First-principles data

| Compound | Case | Theory | Remark | Result |
|---|---|---|---|---|
| Si(110):Cl | reaction GeH4(g) + Cl* → H* + GeH3Cl(g) (exchange with a surface group; the two bonds swap partners) at a surface Si atom, cell cross-section 1.25 nm² parallel to the surface | transition-state theory on r2SCAN+rVV10 | not checked against measurements; includes the strain of a crowded layer | log10 of the rate of crossing the barrier in s⁻¹ (from the gas at 1 Torr, per free site, 400 °C) -14.9; log10 of the rate of crossing the barrier in s⁻¹ (from the gas at 1 Torr, per free site, 600 °C) -10.8; log10 of the rate of crossing the barrier in s⁻¹ (from the gas at 1 Torr, per free site, 800 °C) -8.2; log10 of the rate of crossing the barrier in s⁻¹ (from the gas at 1 Torr, per free site, 1000 °C) -6.4 |
| α-cristobalite SiO2(101) with 4.9 F per nm² | etch step (*O)2SiF2 + CH3F(g) → (*O)SiF3 + *OCH3 (CH3F breaking the Si-O back bond; once the site has reacted with 1 HF), 1.63 nm² cell | transition-state theory on HSE06-D3(BJ)//r2SCAN+rVV10 with a CCSD(T) cluster correction | r2SCAN+rVV10 missed its lab check on barriers | log10 of the rate of crossing the barrier in s⁻¹ (from the gas at 1 Torr, per free site, 25 °C) -43.1; log10 of the rate of crossing the barrier in s⁻¹ (from the gas at 1 Torr, per free site, 250 °C) -23.8; log10 of the rate of crossing the barrier in s⁻¹ (from the gas at 1 Torr, per free site, 600 °C) -13.3; log10 of the rate constant of crossing the barrier in s⁻¹ (from the adsorbed state, 25 °C) -37.0; log10 of the rate constant of crossing the barrier in s⁻¹ (from the adsorbed state, 250 °C) -16.4 |
| adsorbate-free Si(001)-(2×1) | reaction Si3H8(g) → SiH(SiH3)2* + H* (dissociative adsorption) at neighbouring atoms of two dimers in one row (bare Ge and bare Ge), cell cross-section 2.36 nm² parallel to the surface | transition-state theory on HSE06-D3(BJ)//r2SCAN+rVV10 | r2SCAN+rVV10 missed its lab check on barriers; a state with two lone dangling bonds may have a lower, spin-polarized form | log10 of the rate of crossing the barrier in s⁻¹ (from the gas at 1 Torr, per free site, 400 °C) 3.0; log10 of the rate of crossing the barrier in s⁻¹ (from the gas at 1 Torr, per free site, 600 °C) 2.5; log10 of the rate of crossing the barrier in s⁻¹ (from the gas at 1 Torr, per free site, 800 °C) 2.2; log10 of the rate of crossing the barrier in s⁻¹ (from the gas at 1 Torr, per free site, 1000 °C) 2.1; log10 of the rate constant of crossing the barrier in s⁻¹ (from the adsorbed state, 400 °C) 8.2; log10 of the rate constant of crossing the barrier in s⁻¹ (from the adsorbed state, 600 °C) 9.1 |
| β-Si₃N₄(0001), surface coverage 6.0 NH₂ nm⁻² and 6.0 NH nm⁻² | reaction N-H* + ZnEt2 → N-ZnEt* + C2H6 (first ligand exchange), cell cross-section 1.50 nm² parallel to the surface | transition-state theory on r2SCAN+rVV10 | this method missed its lab check on barriers | log10 of the rate of crossing the barrier in s⁻¹ (from the gas at 1 Torr, per free site, 100 °C) -6.1; log10 of the rate of crossing the barrier in s⁻¹ (from the gas at 1 Torr, per free site, 200 °C) -4.8; log10 of the rate of crossing the barrier in s⁻¹ (from the gas at 1 Torr, per free site, 300 °C) -3.9; log10 of the rate of crossing the barrier in s⁻¹ (from the gas at 1 Torr, per free site, 400 °C) -3.2; log10 of the rate constant of crossing the barrier in s⁻¹ (from the adsorbed state, 100 °C) -3.2; log10 of the rate constant of crossing the barrier in s⁻¹ (from the adsorbed state, 200 °C) 0.2 |
| monoclinic HfO₂(-111) ALD starting surface with 2.3 terminal hydroxyls and 2.3 bridging hydroxyls (OH) per nm² | reaction Mo(CO)6 → Mo(CO)5* + CO (neutral ligand's displacement), cell cross-section 1.31 nm² parallel to the surface | transition-state theory on r2SCAN+rVV10 | not checked against measurements; the barrier may be largely the molecule's release from another site | log10 of the rate of crossing the barrier in s⁻¹ (from the gas at 1 Torr, per free site, 100 °C) -3.6; log10 of the rate of crossing the barrier in s⁻¹ (from the gas at 1 Torr, per free site, 200 °C) -2.8; log10 of the rate of crossing the barrier in s⁻¹ (from the gas at 1 Torr, per free site, 300 °C) -2.2; log10 of the rate of crossing the barrier in s⁻¹ (from the gas at 1 Torr, per free site, 400 °C) -1.8 |
| Cl/Ge(111) at a coverage of one Cl on every top-layer Ge atom | etch step (*Ge)3GeCl + NH3(g) → (*Ge)3Ge(NH2) + HCl(g) (NH3 replacing Cl), computational cell spanning 1.25 nm² in the surface plane | transition-state theory on HSE06-D3(BJ)//r2SCAN+rVV10 with a ωB97M-V cluster correction | r2SCAN+rVV10 missed its lab check on barriers; other bonds change too | log10 of the rate of crossing the barrier in s⁻¹ (from the gas at 1 Torr, per free site, 25 °C) -9.7; log10 of the rate of crossing the barrier in s⁻¹ (from the gas at 1 Torr, per free site, 250 °C) -4.8; log10 of the rate of crossing the barrier in s⁻¹ (from the gas at 1 Torr, per free site, 600 °C) -2.1; log10 of the rate constant of crossing the barrier in s⁻¹ (from the adsorbed state, 25 °C) -2.9 |
| (111)-oriented copper with a clean surface | etch step SF6(g) → F (on 2 Cu) + F (on 3 Cu) + SF4 (on 1 Cu), where the SF4 is held only through its F, with no bond from its S to the surface (SF6 breaking its S-F bond), simulation cell with a 0.88 nm² cross-section parallel to the surface | transition-state theory on r2SCAN+rVV10 | not checked against measurements; a structure isn't fully relaxed | log10 of the rate of crossing the barrier in s⁻¹ (from the gas at 1 Torr, per free site, 25 °C) 0.8; log10 of the rate of crossing the barrier in s⁻¹ (from the gas at 1 Torr, per free site, 250 °C) 2.3; log10 of the rate of crossing the barrier in s⁻¹ (from the gas at 1 Torr, per free site, 600 °C) 3.4; log10 of the rate constant of crossing the barrier in s⁻¹ (from the adsorbed state, 25 °C) 7.1; log10 of the rate constant of crossing the barrier in s⁻¹ (from the adsorbed state, 250 °C) 10.1; log10 of the rate constant of crossing the barrier in s⁻¹ (from the adsorbed state, 600 °C) 11.8 |
| fluorinated rutile SnO2(110), with 4.7 terminal F and 4.7 bridging F per nm² | etch step *SnF + HF(g) → *SnF-F + H (on 1 O) (HF splitting its H-F bond), computational cell spanning 1.29 nm² in the surface plane | transition-state theory on rev-vdW-DF2//r2SCAN+rVV10 | not checked against measurements; sensitive to the slab's thickness | log10 of the rate of crossing the barrier in s⁻¹ (from the gas at 1 Torr, per free site, 25 °C) -18.4; log10 of the rate of crossing the barrier in s⁻¹ (from the gas at 1 Torr, per free site, 250 °C) -9.8; log10 of the rate of crossing the barrier in s⁻¹ (from the gas at 1 Torr, per free site, 600 °C) -5.1; log10 of the rate constant of crossing the barrier in s⁻¹ (from the adsorbed state, 25 °C) -13.3; log10 of the rate constant of crossing the barrier in s⁻¹ (from the adsorbed state, 250 °C) -2.6; log10 of the rate constant of crossing the barrier in s⁻¹ (from the adsorbed state, 600 °C) 3.0 |